Simulation summary

Calculations on the (112̄0) CaLaPd₄Ga₂ surface (P6̄m2, #187) (8.7-Å-thick slab) with DFT-HSE06 yield a mean density of states in a window of roughly ±0.2 eV centred on EF of 0.460 states/eV per atom.

With DFT-PBEsol, we obtain for substitutional bismuth on the manganese site (Bi_Mn) in Cs₂MnSnTe₄ (P1̄, #2) (substitution level 1/4) a substitutional energy of 0.56 eV.

Calculations on NaMg₂InSe₄ (Ama2, #40) with DFT-HSE06 yield a photon energy at which the absorption coefficient reaches 10 μm⁻¹ of 3.557 eV, a reflectance at 589 nm of 15.90 %, a n at 589 nm of 2.326, an optical extinction coefficient at a wavelength of 589 nm of 0.014, a n at 193 nm of 2.496 and an optical extinction coefficient at a wavelength of 193 nm of 1.426.

With BEEF-vdW, we obtain for a neutral I vacancy (site 1 of 2) in KBa2TlI6 (R3) (30-atom cell, from the pure elements) (remark: doubtful: it includes the strain energy of another functional's geometry) a formation energy of 3.44 eV.

With DFT-r2SCAN, we obtain for Sn substituting for Ti (site 1 of 4) in HfTi4NbN6 (P3m1) (1 in 16) (remark: doubtful: the cell isn't fully relaxed) a mean density of states in a window of roughly ±0.4 eV centred on EF of 0.422 states/eV per atom.

Calculations on Mg₂AuSn (P4/mmm, #123) with DFT-r2SCAN yield a lattice parameter a of 3.254 Å and a c-axis lattice parameter of 7.795 Å.

Calculations on substitutional platinum on the calcium site (Pt_Ca) in brownmillerite-type Ca₂Al₂O₅ (substitution level 1/8) with LAK yield a calculated max. energy gap near EF of 2.487 eV and a calculated E_gap (HOMO-LUMO) of 2.487 eV.

Calculations on Ba₃NiRu₂Ir₃Sb₅As (P1, #1) with r²SCAN+rVV10 (remark: doubtful: it includes the strain energy of another functional's geometry) yield an alloy formation enthalpy from the F222 parent compounds Ba₃NiRu₂Ir₃As₆ and Ba₃NiRu₂Ir₃Sb₆ of 4.612 meV per atom.

With DFT-PBEsol, we obtain for the (001) AuAlS₂ surface (C2/c, #15) (14.6-Å-thick slab) a surface energy σ of 0.39 J m-2.

With DFT-PBEsol, we obtain for the (110) KAg₃Te₂ surface (C2/m, #12) (13.0-Å-thick slab) a surface energy σ of 0.31 J m-2.

Calculations on the neutral carbon interstitial (Cᵢ) in filled β-Mn-type Mo₃Ni₂N (24-atom supercell) with r²SCAN+rVV10 (remark: doubtful: the average over energy may be far from the value at the Fermi level itself, and can even change the other way) yield a mean density of states in a window of roughly ±0.4 eV centred on EF of 0.527 states/eV per atom.

Calculations on a film with its surfaces parallel to the (100) planes of Sc₂Se (t ≈ 7 Å, outermost Sc atoms replaced with In) with DFT (LDA) yield a work function of 4.56 eV.

With HISS, we obtain for Sc₂BiSbO₈ (Cmmm, #65) a calculated minimum direct band gap of 2.972 eV and a hole effective mass (harmonic mean over directions) of 1.613 m₀.

Calculations on substitutional antimony on the tellurium site (Sb_Te) in a sheet of ZrTeHI (substitution level 1/9) with r²SCAN+rVV10 yield a net magnetic moment of the simulation cell (spin only) of 1 μ_B and a largest atomic spin magnetic moment of 0.291 μ_B.

With DFT-PBEsol, we obtain for As substituting for Bi in Ca4Bi2O (I4/mmm) (1 in 10) a substitutional energy of -0.56 eV.

With DD-RSH-CAM+SOC, we obtain for substitutional barium on the strontium site (Ba_Sr) (site 2 of 2) in Sr₅Cu₂O₈ (I4/mmm, #139) (substitution level 1/15) a calculated max. energy gap near EF of 3.790 eV and a calculated E_gap (HOMO-LUMO) of 3.790 eV.